{"compound": "SrSc2S4", "space_group": "Cmcm", "method": "HSE06", "theoretical band gap [eV]": 1.80}
{"compound": "CuTa16Mo7O48", "space_group": "P1", "method": "r2SCAN+U", "remark": "the magnetic order is undecided", "net moment [μB/atom]": 0.04}
{"compound": "BN (boron nitride)", "space_group": "F-43m", "system": "carbon-on-nitrogen substitution", "method": "the study of a defect (r2SCAN+rVV10, against HSE06's band edges, with one trapped carrier's self-interaction removed)", "defect's formation energy in mid-gap, under the growth that favours it [eV]": 0.69}
{"compound": "Gd2CrO6", "space_group": "C2/c", "system": "(110) facet, on: anion", "method": "r²SCAN", "adsorption energy of H on an anion [eV]": -1.17}
{"compound": "Na2ScInS4", "space_group": "R-3m", "method": "HSE06", "theoretical band gap [eV]": 2.87}
{"compound": "Sr2(O2)(OH)2", "space_group": "C2/m", "method": "r²SCAN", "density [g/cm³]": 3.64, "energy above competing phases [meV/atom]": 19, "cohesive energy [eV/atom]": 4.45}
{"compound": "PdSn4", "space_group": "P3121", "system": "(01-12) facet", "method": "r²SCAN", "work function [eV]": 4.29}
{"compound": "Ta7In2C6", "space_group": "P-3m1", "method": "r²SCAN", "net moment [μB/atom]": 0.00}